Computed values

| Crystal | Case | Theory | Remark | Arrhenius-form activation energy for release of the gaseous product from the surface at 250 °C [eV] | 250 °C desorption rate constant of the gaseous product, as log10(k/s⁻¹) |
|---|---|---|---|---|---|
| a-SiO2 (4.1 OH/nm²) | reaction O-H* + HfCl4 → O-HfCl3* + HCl at a full inhibitor layer of trimethoxy(propyl)silane (bound by Si(nPr)(OMe)3 + H* → SiC5H13O2* + CH4O; 2.8 per nm²), 1.45 nm² cell, gas at 10 Pa | transition-state theory on rev-vdW-DF2//r²SCAN+rVV10 | not checked against measurements; one patch of a glass that a learned potential made; the separated products may be too high; the slab has a lower form; with estimated vibrations | 0.51 | 10.7 |